With PBEsol, we obtain for AgCuGeS3SeSr (P1) a mean distance from Cu to its 5 nearest neighbours of 2.492 Å.